DFT results

MgCrF4 [C2/c]; r²SCAN+U; effective density of states in the valence band at 300 K 1.1e+21 cm^-3; VB1–VB2 splitting in the spin channel of the VBM 0.00 eV
ordered W0.875Mo0.125 [Im-3m, #229]; r2SCAN meta-GGA; lightness (L*) 79; a* coordinate in CIELAB color space -2; CIE 1976 b* coordinate 3; chroma C* 3
TbFe2Zn20 [Fd-3m]; r2SCAN meta-GGA; EFG tensor eigenvalue V_zz for Tb 0.00 ×10²¹ V/m²; EFG tensor eigenvalue V_zz for Fe -4.76 ×10²¹ V/m²; EFG asymmetry parameter η at the Fe site 0.00
Au5Pd5Sc2 [C2/m, #12]; r2SCAN meta-GGA; total DOS at the Fermi energy calculated with SOC 0.31 per eV per atom
ordered Ba0.5Sr1.5Pb [Pmc21, #26]; r²SCAN shifted to the HSE06 gap; refractive index along the a axis at 589 nm 3.18; n (E ∥ b, λ = 589 nm) 3.71; real part of the refractive index for E ∥ c at 589 nm 3.18
cubic Laves phase Ir2Th; r2SCAN meta-GGA; Th 6d partial density of states at the Fermi level per eV per Th atom 0.83; Th 5f partial density of states at the Fermi level per eV per Th atom 0.48; Ir 5d partial density of states at the Fermi level per eV per Ir atom 0.72
CaGd4ON4 [I4/m]; r2SCAN meta-GGA; EFG tensor eigenvalue V_zz for Ca 2.21 ×10²¹ V/m²; EFG asymmetry parameter η at the Ca site 0.00; absolute value of the nuclear quadrupole coupling constant of calcium 2.18 MHz; highest Ca NQR frequency 0.468 MHz; EFG tensor eigenvalue V_zz for Gd 11.7 ×10²¹ V/m²; EFG asymmetry parameter η at the Gd site 0.36
In5Ga2Sn [P-1]; r2SCAN meta-GGA; closest Ga–Ga contact distance 2.75 Å; distance between the nearest indium and gallium atoms 2.82 Å; distance between the nearest indium and tin atoms 3.01 Å; closest In–In contact distance 3.15 Å